We ran PET-MAD-S 1.6 (machine-learned potential) on monoclinic Pt₂Sr₃BaI₂ (Pm) and found that its E_f is -1.33 eV/atom.
We ran r2SCAN on orthorhombic Pd₃K₂Te₄ (Fmmm) and found that its E_f is -0.71 eV/atom.
We ran SG4 on orthorhombic ZnBeS₂ (Pmn2₁) and found that its E_f is -0.86 eV/atom.
We ran PBEsol on monoclinic VCdCaO₄ (Cm) and found that its E_f is -2.07 eV/atom.
We ran HSE06+D3(BJ) on monoclinic InSb₃SeTe₅ (Pm) and found that its E_f is -0.21 eV/atom.
When tetragonal RuSc₄ (I4/m) is calculated with PET-MAD-S 1.6 (machine-learned potential), the E_f is -0.33 eV/atom.
We ran MACE-MPA-0 (machine-learned potential) on monoclinic SrH₄O₂Br₂ (C2/m) (remark: doubtful: it relaxed to a cell whose proportions differ from the given one's by over 8%) and found that its E_f is -1.58 eV/atom. Experiment gives SrH4O2Br2 (phase not stated) a formation enthalpy of -1330 kJ/mol (single crystal).
When tetragonal IrLa₂Ca₂ (P4/mmm) is calculated with PET-OMat-S (machine-learned potential), the E_f is -0.34 eV/atom.
We ran PBEsol on cubic Cu₃GeN (Pm3̄m) and found that its E_f is 0.37 eV/atom.
We ran HSE06 on trigonal ordered Rb₀.₅K₂.₅P (P3m1) and found that its E_f is -0.23 eV/atom.
We ran HSE06 on triclinic CdAgLiSiSe₃Te (P1) and found that its E_f is -0.64 eV/atom.
When orthorhombic Ca₂Sr₂RbCs₃As₄ (Fmm2) is calculated with SevenNet-l3i5 (machine-learned potential), the E_f is -0.82 eV/atom.
When rhombohedral Ba₂AsI (R3̄m) is calculated with PBEsol, the E_f is -1.57 eV/atom.
We ran rev-vdW-DF2 on tetragonal Co₂YSiAs (I4mm) and found that its E_f is -0.81 eV/atom.
We ran PBEsol on orthorhombic AlInPAs (Pmm2) and found that its E_f is -0.34 eV/atom.
When Ba3CaSi8 (R32) is calculated with SCAN (remark: doubtful: it includes the strain energy of another functional's geometry), the E_f is -0.37 eV/atom.